Calculations on Te on the Ge site in Ge1 Se2 [I-42d, #122] (1 in 16) with r2SCAN yield a calculated width of the largest electronic gap close to EF of 1.499 eV and a calculated ε(lowest unoccupied) − ε(highest occupied) of 1.499 eV. Experimentally, undoped Ge1 Se2 (amorphous) has an optical gap of 2.24 eV (298 K, approximate).
Calculations on Al1 Cd1 La3 S7 [P63, #173] with r2SCAN yield a calculated width of the largest electronic gap close to EF of 2.723 eV and a calculated ε(lowest unoccupied) − ε(highest occupied) of 2.723 eV.